Simulation summary

With DFT-r2SCAN, we obtain for the (001) surface of La2ZnRhO6 in P21/c (ending in 2 O over ZnRh) a work function of 5.16 eV. With DFT-r2SCAN, we obtain for the (101) surface of Co4Si in I4/m (ending in Si over Co) a work function of 4.79 eV. Calculations on the (001) surface of BaCuN in C2/c (ending in Ba over N) with DFT-r2SCAN yield a work function of 2.39 eV. Calculations on tetragonal YPt3P(111) surface in P4mm, #99 (outermost layer P, subsurface YPt2) with DFT-r2SCAN yield a work function of 4.51 eV.